Q: What does r2SCAN meta-GGA give for Sc2RhCuIn4 in Amm2?
A: The V<sub>zz</sub> at the Rh nucleus is 4.18 ×10²¹ V/m², the (V<sub>xx</sub> − V<sub>yy</sub>)/V<sub>zz</sub> at the Rh site is 0.17, the V<sub>zz</sub> at the Cu nucleus is 2.45 ×10²¹ V/m², the (V<sub>xx</sub> − V<sub>yy</sub>)/V<sub>zz</sub> at the Cu site is 0.37, the Cu quadrupolar coupling constant C<sub>Q</sub> (absolute value) is 13.1 MHz and the highest Cu NQR frequency is 6.67 MHz.